Computed values

Task: estimate the RPBE on r2SCAN geometries result for a Mn substitutional on Nb (Mn_{Nb}) in NbAl3 (niobium trialuminide) [I4/mmm] (element-rich limits at μi = μi(pure element) or where a vacancy formation energy reaches zero, other compounds neglected) (remark: not checked against measurements).
Answer: solution energy of Mn under Nb-rich conditions, relative to bulk Mn 1.12 eV and solution energy of Mn under Al-rich conditions, relative to bulk Mn -0.55 eV

Task: estimate the optB86b-vdW on r2SCAN geometries result for a Mg substitutional on Ti (Mg_{Ti}) in Ti5Si3 (pentatitanium trisilicide) [P6_3/mcm] (most favorable crystallographically distinct site, rich conditions limited only by the pure elements or spontaneous vacancies, no other intermetallics or compounds included) (remark: not checked against measurements).
Answer: solution energy of Mg under Ti-rich conditions, relative to bulk Mg 1.35 eV and solution energy of Mg under Si-rich conditions, relative to bulk Mg 0.11 eV

Q: What does r2SCAN+rVV10 on r2SCAN geometries give for one additional Ir atom in an amorphous SiO2 network carrying one OH group per six Si atoms (charge q = +3, EF − E_VBM = Eg/2, mean of the per-cell minimum-energy sites) (remark: not checked against measurements; the glass is a bond-switching model)?
A: The dissolution energy relative to bulk Ir is 10.47 eV and the dissolution energy with respect to a free Ir atom is 2.89 eV.

Q: What does r²SCAN give for a Mo substitutional on Al (Mo_{Al}) in RhAl (rhodium aluminide) [Pm-3m] (element-rich limits at μi = μi(pure element) or where a vacancy formation energy reaches zero, other compounds neglected) (remark: not checked against measurements)?
A: The solution energy of Mo under Rh-rich conditions, relative to bulk Mo is 1.54 eV and the solution energy of Mo under Al-rich conditions, relative to bulk Mo is 3.32 eV.